Computed values

With DFT (PBEsol), we obtain for Ta₂Ni₂Ga intermetallic (Cmmm, no. 65) an average DOS within approximately ±0.2 eV of the Fermi level of 0.633 states/eV per atom, a Hill shear modulus of 76.83 GPa, a VRH-averaged elastic modulus E of 205.0 GPa, a direction-averaged Drude plasma frequency of 4.710 eV, a direction-averaged resistivity scaling figure of merit (ρ_0λ) of 10.27 10⁻¹⁶ Ω m² and a Voigt-Reuss-Hill Poisson ratio ν_VRH of 0.334.
Calculations on NiAs-type niobium monosulfide (-2% [11̄00] uniaxial strain) with mBEEF yield an average DOS within approximately ±0.2 eV of the Fermi level of 0.620 states/eV per atom, a mean Fermi speed of 5.623 10⁵ m/s, a strain energy E_s of 3.293 meV atom⁻¹ and a uniaxial stress (+ tensile, − compressive) of -3.511 GPa.
Calculations on Ta₂Pd intermetallic (I4/mcm, no. 140) (with the lattice vectors of Ta₂Ni) with MS-PBEl yield an average DOS within approximately ±0.2 eV of the Fermi level of 0.876 states/eV per atom.
Calculations on AgPdSn intermetallic (Amm2, no. 38) (with the lattice vectors of AgInSn) with r2SCAN meta-GGA yield an average DOS within approximately ±0.2 eV of the Fermi level of 0.375 states/eV per atom, a mean Fermi speed of 7.863 10⁵ m/s, a direction-averaged Drude plasma frequency of 5.829 eV and a direction-averaged resistivity scaling figure of merit (ρ_0λ) of 13.57 10⁻¹⁶ Ω m².
Calculations on Mg₅PdAl intermetallic (P4/mmm, no. 123) (with the lattice vectors of Mg₅PdIn) with BLYP yield an average DOS within approximately ±0.2 eV of the Fermi level of 0.361 states/eV per atom.
With r2SCAN+SOC, we obtain for TiW₂Mo₂C₅ (titanium tungsten molybdenum carbide) (P3m1, no. 156) an average DOS within approximately ±0.2 eV of the Fermi level of 0.308 states/eV per atom, a largest on-site spin moment of 0.434 μB and a maximum magnitude of the site-projected orbital moment of 0.017 μB.
Calculations on HfTiMoCu intermetallic (P4mm, no. 99) with WC yield an average DOS within approximately ±0.2 eV of the Fermi level of 0.914 states/eV per atom and a mean Fermi speed of 3.476 10⁵ m/s.
With r2SCAN meta-GGA, we obtain for NiPtAl₂ intermetallic (P4/mmm, no. 123) (with the lattice vectors of RuPtAl₂) an average DOS within approximately ±0.2 eV of the Fermi level of 0.388 states/eV per atom, a mean Fermi speed of 7.270 10⁵ m/s and a largest on-site spin moment of 0.000 μB.
With DFT (PBEsol), we obtain for Ti4NiZn (P4/mmm) an average DOS within approximately ±0.2 eV of the Fermi level of 0.822 states/eV per atom, a Hill shear modulus of 55.17 GPa, a VRH-averaged elastic modulus E of 145.8 GPa, a c11 of 213.3 GPa, a c12 of 86.38 GPa and a c13 of 120.7 GPa.
Calculations on HfNbN₂ (hafnium niobium nitride) (P3̄m1, no. 164) (with the lattice vectors of HfZrN₂) with LDA (VWN) yield an average DOS within approximately ±0.2 eV of the Fermi level of 0.254 states/eV per atom.
With HSE06 hybrid DFT, we obtain for TiPdNiSn intermetallic (F4̄3m, no. 216) an average DOS within approximately ±0.2 eV of the Fermi level of 0.409 states/eV per atom, a mean Fermi speed of 4.814 10⁵ m/s, a Hill shear modulus of 31.03 GPa, a VRH-averaged elastic modulus E of 87.69 GPa, a c11 of 176.9 GPa and a c12 of 162.9 GPa.
Calculations on Hf₃SnH (hafnium tin hydride) (Pm3̄m, no. 221) with BEEF-vdW yield an average DOS within approximately ±0.2 eV of the Fermi level of 0.902 states/eV per atom, a Hill shear modulus of 37.23 GPa, a VRH-averaged elastic modulus E of 101.4 GPa, a c11 of 135.6 GPa, a c12 of 114.9 GPa and a c44 of 80.97 GPa.
With r2SCAN meta-GGA, we obtain for A15 Ti₃Pt (under biaxial strain of +2% in the (111) plane) an average DOS within approximately ±0.2 eV of the Fermi level of 1.160 states/eV per atom, a strain energy E_s of 7.275 meV atom⁻¹ and a mean in-plane normal stress in the tension-positive convention of 3.849 GPa.
Calculations on SrLiCu₂ intermetallic (R3̄m, no. 166) with mBEEF (remark: doubtful) yield an average DOS within approximately ±0.2 eV of the Fermi level of 0.350 states/eV per atom.
With rMS-RPBEl, we obtain for Co₂PtNi intermetallic (I4/mmm, no. 139) (under biaxial strain of -3% in the (100) plane) an average DOS within approximately ±0.2 eV of the Fermi level of 0.778 states/eV per atom, a mean Fermi speed of 3.860 10⁵ m/s, a spin polarization around the Fermi energy of -60.28 % and a largest on-site spin moment of 1.980 μB.
Calculations on ZnPd₂Cu intermetallic (Fm3̄m, no. 225) (under biaxial strain of -0.8% in the (110) plane) with DFT-LDA yield an average DOS within approximately ±0.2 eV of the Fermi level of 0.172 states/eV per atom and a mean Fermi speed of 9.605 10⁵ m/s.
With r2SCAN meta-GGA, we obtain for α-titanium (P6₃/mmc, no. 194) (under biaxial strain of -2.4% in the (101̄0) plane) an average DOS within approximately ±0.2 eV of the Fermi level of 0.996 states/eV per atom, a mean Fermi speed of 3.050 10⁵ m/s, a strain energy E_s of 13.20 meV atom⁻¹ and a mean in-plane normal stress in the tension-positive convention of -4.773 GPa.
With WC, we obtain for Ti₂RhPtAl₂ intermetallic (P6̄m2, no. 187) an average DOS within approximately ±0.2 eV of the Fermi level of 0.564 states/eV per atom.
With r2SCAN+rVV10+SOC, we obtain for Pb2Ge3C (Cm) (at 6 GPa) an average DOS within approximately ±0.2 eV of the Fermi level of 0.081 states/eV per atom.
With WC, we obtain for B19 MoRh (Pmma) (+2.4% uniaxial strain along [010], other dimensions held) an average DOS within approximately ±0.2 eV of the Fermi level of 0.798 states/eV per atom, a mean Fermi speed of 4.947 10⁵ m/s and a uniaxial stress (+ tensile, − compressive) of 11.97 GPa.
Calculations on beta-MoNi₄ (under biaxial strain of +3% in the (001) plane) with TM yield an average DOS within approximately ±0.2 eV of the Fermi level of 0.984 states/eV per atom.
Calculations on Tl4As3Bi (P-43m) with DFT (PBEsol) yield an average DOS within approximately ±0.2 eV of the Fermi level of 0.147 states/eV per atom, a Hill shear modulus of 13.38 GPa, a VRH-averaged elastic modulus E of 36.19 GPa, a c11 of 53.40 GPa, a c12 of 34.59 GPa and a c44 of 16.95 GPa.
With vdW-DF2, we obtain for BaRh₂GeAs (I4mm, no. 107) (under biaxial strain of +1.5% in the (001) plane) an average DOS within approximately ±0.2 eV of the Fermi level of 0.679 states/eV per atom, a strain energy E_s of 3.350 meV atom⁻¹ and a mean in-plane normal stress in the tension-positive convention of 1.260 GPa.
With optB86b-vdW, we obtain for Ni₂PdS₄ (nickel palladium sulfide) (Cmmm, no. 65) an average DOS within approximately ±0.2 eV of the Fermi level of 0.545 states/eV per atom.
With MS2, we obtain for TiNbSi (titanium niobium silicide) (P4/nmm, no. 129) an average DOS within approximately ±0.2 eV of the Fermi level of 0.542 states/eV per atom.
With DFT (PBEsol), we obtain for MoAlB₄ (molybdenum aluminum boride) (P6/mmm, no. 191) an average DOS within approximately ±0.2 eV of the Fermi level of 0.378 states/eV per atom.
With r2SCAN meta-GGA, we obtain for VFeCoGa (F-43m) (-0.8% biaxial strain in the (001) plane) an average DOS within approximately ±0.2 eV of the Fermi level of 0.601 states/eV per atom, a mean Fermi speed of 1.958 10⁵ m/s, a spin polarization around the Fermi energy of 65.78 %, a largest on-site spin moment of 1.065 μB, a strain energy E_s of 0.738 meV atom⁻¹ and a mean in-plane normal stress in the tension-positive convention of -1.291 GPa.
Calculations on HfTiNbC₃ (hafnium titanium niobium carbide) (I4mm, no. 107) with MS-PBEl yield an average DOS within approximately ±0.2 eV of the Fermi level of 0.245 states/eV per atom.
Calculations on CsCl-type ruthenium aluminide (-3.6% [001] uniaxial strain) with r2SCAN meta-GGA yield an average DOS within approximately ±0.2 eV of the Fermi level of 0.724 states/eV per atom, a mean Fermi speed of 5.991 10⁵ m/s, a direction-averaged Drude plasma frequency of 8.124 eV, a ħω_p,ab of 8.046 eV, a Drude plasma energy ħω_p along the c axis of 8.280 eV and a direction-averaged resistivity scaling figure of merit (ρ_0λ) of 5.574 10⁻¹⁶ Ω m².
Calculations on MgGa₂Si₂ (magnesium gallium silicide) (I4/mmm, no. 139) (with the lattice vectors of MgGa₂Al₂) with r2SCAN meta-GGA yield an average DOS within approximately ±0.2 eV of the Fermi level of 0.406 states/eV per atom.
Calculations on LiBeAs (P63/mmc) with WC yield an average DOS within approximately ±0.2 eV of the Fermi level of 0.120 states/eV per atom.
With vdW-DF-cx, we obtain for LaTiCu2Ga (I-4m2) an average DOS within approximately ±0.2 eV of the Fermi level of 0.859 states/eV per atom.